Simulation summary

LaSi₂NbO₈ (space group #119) by DFT (PBEsol) => bulk elastic modulus 186 GPa
(10-11)-oriented α-bismuth surface, 15.1 Å thick layer by PET-OMAD-S (machine-learned potential) => γ_surf 0.3 J/m^2 [expt.: Bi (phase not stated): mean surface energy 0.5 J/m² (513 K)]
LiAlS₂ (lithium aluminum disulfide) (space group #156) by DFT (PBEsol) => length of lattice vector a 3.766 Å, unit-cell edge length c 6.417 Å
(001)-oriented rutile germanium dioxide surface (space group #136), 8.7 Å thick layer by DFT (PBE) => E_vac − E_VBM 7.0 eV
(11-20)-oriented InGaSbBi surface (space group #160), 9.1 Å thick layer by DFT (PBEsol) => E_vac − E_VBM 4.4 eV
Sc₂AlN₃ (space group #139), Al_Sc⁰, supercell of 30 atoms by HSEsol => computed maximum gap around the Fermi energy 1.488 eV, computed energy separation between the highest filled and lowest empty states 1.488 eV
WMoGe₂Si₂ (space group #8) by DFT (r2SCAN) (remark: doubtful: it includes the strain energy of another functional's geometry) => ΔE_f -0.2 eV atom⁻¹
In₃AlGa₂Se₆ (space group #8) by DFT-LDA (remark: doubtful: it includes the strain energy of another functional's geometry) => ΔE_f -0.5 eV atom⁻¹